First-principles data

Task: estimate the DFT (r2SCAN) result for the vanadium silicide V₅Si₁₂ (space group #5).
Answer: D_calc 4.27 g/cm³, cohesive energy 4.83 eV atom⁻¹ and DOS at E_F 0.396 per eV per atom

Task: estimate the r²SCAN+U+rVV10 result for the niobium vanadium oxide NbVO₅ (space group #85).
Answer: net magnetization 0.0 μB per atom

Q: What does DFT (r2SCAN) give for the Zr-Nb-In compound ZrNb₇In₂₀ (space group #38) (remark: +0.66 eV on another face)?
A: The r²SCAN adsorption energy difference ΔE_H* − ΔE_N* is 0.27 eV.

Task: estimate the rev-vdW-DF2 result for CuLiRb₂SSe (space group #25).
Answer: mean atomic volume 24 Å^3/atom